DFT results

When MgHfZr2 (R-3m) is calculated with r2SCAN meta-GGA, the Re(ε) at 633 nm is 0.73 and the imaginary part of the relative permittivity at 633 nm is 25. When Ca2Ni3PtAs4 (P-4m2) is calculated with r2SCAN meta-GGA, the Re(ε) at 633 nm is -6.6 and the imaginary part of the relative permittivity at 633 nm is 11. We ran r2SCAN meta-GGA on Y3Mg3PdSi2 (P-62m) and found that its Re(ε) at 633 nm is 5.9 and its imaginary part of the relative permittivity at 633 nm is 20. We ran r2SCAN meta-GGA on La3InGa2 (P4/mmm) and found that its Re(ε) at 633 nm is -2.7 and its imaginary part of the relative permittivity at 633 nm is 22.